{"formula": "Lu2AgNbO6", "sg": "Pnnm", "xc": "r2SCAN", "formation enthalpy [eV per atom]": -3.0}
{"formula": "TlCuFe2O4", "sg": "R-3", "xc": "r²SCAN+rVV10", "magnetic moment per atom [μ_B/atom]": 0.0}
{"formula": "WReB2", "sg": "Amm2", "xc": "r2SCAN", "shear modulus of elasticity [GPa]": 156, "Young's modulus [GPa]": 410}
{"formula": "CsCoO2", "sg": "Fdd2", "xc": "HSE06", "calculated bandgap energy [eV]": 3.1}
{"formula": "NaCuMnTe2", "sg": "Fdd2", "xc": "a study of an altermagnet's splitting in HSE06 (with r²SCAN's k-mesh correction)", "mean altermagnetic spin-splitting energy calculated with the HSE06 hybrid functional [eV]": 0.086}
{"formula": "CoNi4Zn2Al3", "sg": "P4/mmm", "case": "spin polarization neglected", "xc": "r2SCAN", "bulk modulus [GPa]": 177}
{"formula": "Ag2PdBr4", "sg": "C2/m", "xc": "r²SCAN+rVV10", "magnetic moment per atom [μ_B/atom]": 0.0}
{"formula": "YInF6", "sg": "R-3", "xc": "r2SCAN", "calculated direct gap Eg^dir [eV]": 6.89}
{"formula": "ordered BiBr0.25Cl0.75", "sg": "Cm", "xc": "r²SCAN+rVV10", "magnetic moment per atom [μ_B/atom]": 0.0}
{"formula": "PtF3", "sg": "R-3", "xc": "PBE", "magnetic moment per atom [μ_B/atom]": 0.0, "measured": "saturation moment per atom 0.2 μB (LiSbF6 type, 4.2 K, magnetization vs 1/H)"}
{"formula": "HfF4", "sg": "Pnma", "xc": "r2SCAN", "mass density [g/cm³]": 6.82, "signed distance to the hull of all other phases (positive above) [meV atom⁻¹]": 48, "cohesive energy of the solid [eV per atom]": 6.00, "measured": "HfF4 (C2/c): cohesive energy 5.97 eV per atom (heats of formation); HfF4 (monoclinic, C2/c): density 7.13 g/cm³"}
{"formula": "LaMg3As3", "sg": "R3m", "xc": "r²SCAN with spin-orbit coupling", "r2SCAN Rashba coefficient αR at the CBM [eV Å]": 0.05, "proportion of conduction band edge spin polarization along one axis, r2SCAN meta-GGA [%]": 91, "r²SCAN-calculated overall uniaxial share of spin polarisation at the conduction band edge [%]": 38, "valley splitting Δv of the valence band edge at the r²SCAN level [meV]": 0.000}